Computed values

## InGaZnO4 quenched into the amorphous state at 270 K ps⁻¹, O atom (bonded to 4 Zn; 3.50 Å from the defect) at an O vacancy (charge +2; the missing O was bonded to 1 In, 1 Ga and 2 Zn; nearest metals Zn at 1.6 Å, In at 2.3 Å, Zn at 2.3 Å, Ga at 2.7 Å and In at 3.4 Å)
r2SCAN results
remark: such values missed their lab check; a learned potential made the glass
nuclear quadrupole coupling constant C_Q of ¹⁷O: 3.24 MHz
electric-field-gradient (EFG) asymmetry η: 0.54